First-principles data

According to r2SCAN-L, a Sc dopant on a Ti site (site 1 of 2) in Ti₂TaNbC₄ (P4mm) (1 out of 8) has a D(E) averaged from about 0.4 eV below to about 0.4 eV above E_F of 0.269 states/eV per atom.
At the vdW-DF2 level, neutral H at an interstitial site in Ga₅AlSn (P4/mmm) (periodic cell with 28 atoms) shows a D(E) averaged from about 0.4 eV below to about 0.4 eV above E_F of 0.397 states/eV per atom.
According to DFT (r2SCAN), SnS (Amm2) has a D(E) averaged from about 0.4 eV below to about 0.4 eV above E_F of 0.049 states/eV per atom.
At the hybrid DFT (HSE06) level, K₃ScTa₂O₉ (P-3m1) shows a D(E) averaged from about 0.4 eV below to about 0.4 eV above E_F of 0.450 states/eV per atom.
According to hybrid DFT (HSE06), a neutral missing Hf atom in HfPtCuIn (F-43m) (periodic cell with 32 atoms) has a D(E) averaged from about 0.4 eV below to about 0.4 eV above E_F of 0.314 states/eV per atom.
At the vdW-DF3-opt1 level, MgNiO₃ (Pnma) shows a D(E) averaged from about 0.4 eV below to about 0.4 eV above E_F of 0.390 states/eV per atom.
At the DFT (PBEsol) level, a Cu dopant on a Mg site (site 3 of 3) in Mg₂Pt₃Al (Cmmm) (1 out of 12) shows a D(E) averaged from about 0.4 eV below to about 0.4 eV above E_F of 0.216 states/eV per atom.
According to DFT (PBEsol), a neutral missing S atom (next to 4 Mo) in Chevrel-phase YMo₆S₈ (periodic cell with 30 atoms) has a D(E) averaged from about 0.4 eV below to about 0.4 eV above E_F of 0.387 states/eV per atom.
According to r2SCAN+SOC, Na substituting for Sr in SrMg2InSn (I4mm) (1 in 9) has a D(E) averaged from about 0.4 eV below to about 0.4 eV above E_F of 0.242 states/eV per atom.
At the DFT (PBEsol) level, a neutral missing Ni atom (site 1 of 3) in La₂Ni₄AuSb₃ (P-4m2) (periodic cell with 30 atoms) shows a D(E) averaged from about 0.4 eV below to about 0.4 eV above E_F of 0.593 states/eV per atom.
At the MVS level, Ag8SbAs2 (C2/m) shows a D(E) averaged from about 0.4 eV below to about 0.4 eV above E_F of 0.211 states/eV per atom.
According to DFT (r2SCAN), Sn₂Si₄C₃Ge₃ (P1) has a D(E) averaged from about 0.4 eV below to about 0.4 eV above E_F of 0.178 states/eV per atom.
According to DFT (PBEsol), neutral Mn on the Ni site (site 2 of 5) in MoMnNi₁₄ (P4/mmm) (periodic cell with 32 atoms) has a D(E) averaged from about 0.4 eV below to about 0.4 eV above E_F of 1.414 states/eV per atom, a spin polarisation near the Fermi level of -7.99 %, a total magnetization of the cell of 15.77 μB and a max. atomic spin moment m_s of 3.219 μB.
According to AM05, a Co dopant on a Ni site in Ca₂Rh₃Ni (R-3m) (1 out of 4) has a D(E) averaged from about 0.4 eV below to about 0.4 eV above E_F of 1.037 states/eV per atom, a spin polarisation near the Fermi level of -9.68 %, a total magnetization of the cell of 1.268 μB and a max. atomic spin moment m_s of 1.120 μB.
According to optB88-vdW, a Sc dopant on a Zr site (3-fold site) in 312 MAX phase Zr₃C₂Sn (1 out of 18) has a D(E) averaged from about 0.4 eV below to about 0.4 eV above E_F of 0.255 states/eV per atom.
According to hybrid DFT (HSE06), Sb substituting for Ge in La3In4Ge (I4/mcm) (1 in 4) has a D(E) averaged from about 0.4 eV below to about 0.4 eV above E_F of 0.495 states/eV per atom.
According to DFT (PBEsol), N substituting for C (next to 2 Ti and 4 Zr) in ZrTi2C3 (I4/mmm) (1 in 15) has a D(E) averaged from about 0.4 eV below to about 0.4 eV above E_F of 0.180 states/eV per atom.
According to DFT (PBEsol), an Ir dopant on a Co site (site 4 of 5) in RuCo₅ (P-3m1) (with 3.33% iridium) has a D(E) averaged from about 0.4 eV below to about 0.4 eV above E_F of 1.078 states/eV per atom, a spin polarisation near the Fermi level of -25.52 %, a total magnetization of the cell of 44.16 μB and a max. atomic spin moment m_s of 1.682 μB.
According to r2SCAN+SOC, W2RhCo (I4/mmm) has a D(E) averaged from about 0.4 eV below to about 0.4 eV above E_F of 0.548 states/eV per atom.
According to DFT (PBEsol), VHf₂NbC₄ (P-1) has a D(E) averaged from about 0.4 eV below to about 0.4 eV above E_F of 0.374 states/eV per atom.
According to DFT (r2SCAN), Hf2Ir2CoNiAl2 (P-4m2) has a D(E) averaged from about 0.4 eV below to about 0.4 eV above E_F of 0.414 states/eV per atom, a spin polarisation near the Fermi level of 30.28 % and a max. atomic spin moment m_s of 1.443 μB.
At the DFT (PBEsol) level, Sc₈Fe₂InGa₅ (I4/mmm) shows a D(E) averaged from about 0.4 eV below to about 0.4 eV above E_F of 0.519 states/eV per atom, an isotropic shear modulus μ (Hill approximation) of 52.49 GPa, a VRH Young's modulus of 132.7 GPa, a highest Γ-point phonon frequency of the simulation cell of 313.0 cm^-1, an E_mix (ref. Sc₄FeGa₃ and Sc₄FeIn₃, both P4/mmm) of 7.550 meV/atom and a VRH Poisson's ratio of 0.264.
According to DFT (r2SCAN), Ca₂MgInO (P4/mmm) has a D(E) averaged from about 0.4 eV below to about 0.4 eV above E_F of 0.293 states/eV per atom.
At the DFT (r2SCAN) level, a Pb dopant on an Au site in TiAu₄ (C2/m) (1 out of 24) shows a D(E) averaged from about 0.4 eV below to about 0.4 eV above E_F of 0.691 states/eV per atom.
According to hybrid DFT (HSE06), Ba₂LaZrO₆ (C2/m) has a D(E) averaged from about 0.4 eV below to about 0.4 eV above E_F of 0.800 states/eV per atom.
According to HSE12, neutral Al on the Ni site (site 1 of 3) in CoNi₃Cu₂Al₆ (Amm2) (periodic cell with 24 atoms) has a D(E) averaged from about 0.4 eV below to about 0.4 eV above E_F of 0.152 states/eV per atom, a spin polarisation near the Fermi level of -10.59 %, a total magnetization of the cell of 2.401 μB and a max. atomic spin moment m_s of 1.475 μB.
At the HSE12 level, Sc₃Pt₄In (R-3m) shows a D(E) averaged from about 0.4 eV below to about 0.4 eV above E_F of 0.376 states/eV per atom.
According to HSEsol, W₂RuCuAl₄ (Pmm2) has a D(E) averaged from about 0.4 eV below to about 0.4 eV above E_F of 0.364 states/eV per atom.
At the hybrid DFT (HSE06) level, a neutral Si-on-In antisite in Ca3CuIn3Si2 (P31m) (27-atom cell) shows a D(E) averaged from about 0.4 eV below to about 0.4 eV above E_F of 0.229 states/eV per atom.
At the vdW-DF-cx level, neutral Au on the Ni site in NiAu₄Cu₂ (I4/mmm) (periodic cell with 28 atoms) shows a D(E) averaged from about 0.4 eV below to about 0.4 eV above E_F of 0.420 states/eV per atom.
According to r2SCAN+SOC, a neutral missing N atom (site 2 of 3) in Hf₂Mo₄CN₅ (C2) (periodic cell with 36 atoms) has a D(E) averaged from about 0.4 eV below to about 0.4 eV above E_F of 0.376 states/eV per atom.
According to DFT (PBEsol), LaZnSn (P6₃/mmc) has a D(E) averaged from about 0.4 eV below to about 0.4 eV above E_F of 0.260 states/eV per atom.